Simulation summary

crystal & symmetry & system & method & remark & result \\
\hline
CoS2O6F2 & P-3 & sheet, 2 layers & rVV10 & - & calculated band gap E$_{g}$ 0.79 eV \\
monoclinic Ag2 Mg1 S3 Si1 Te1 & Cm, No. 8 & - & GGA-PBEsol & - & longitudinal sound speed in the polycrystalline material 4.181 km/s; transverse acoustic velocity v$_{T}$ in polycrystalline form 1.905 km/s; Debye temperature from elastic constants 224.8 K \\
monoclinic Ni1 S4 Zr2 & Cm, No. 8 & (0 1 0) surface plane, 3.6 Å film & r²SCAN & - & electron affinity χ 4.39 eV \\
tetragonal B1 Na1 O4 Ti1 & I$\bar{4}$, No. 82 & - & MACE-MPA-0 (machine-learned potential) & - & ΔH$_{f}$ -2.74 eV/atom \\
monoclinic Ba3 Bi1 Cl3 Sb2 Sr3 & Cm, No. 8 & - & rev-vdW-DF2 & - & m$_{h}$* (harmonic average over directions) 0.477 mₑ \\
In6P2As3Sb & Pmm2 & - & GFN1-xTB (tight binding) & - & mean atomic volume 28.4 Å³ per atom \\
orthorhombic Al4 As2 N1 P1 & Pmm2, No. 25 & O$_\text{N}$ defect, 1 in 4 & DFT-LDA & - & average DOS within approximately ±0.4 eV of the Fermi level 0.086 states/eV per atom \\
B1 YS & - & (0 0 1) surface plane, 13.6 Å film & r²SCAN+SOC & doubtful: it includes the strain energy of another functional's geometry & surface energy γ 0.65 J m⁻² \\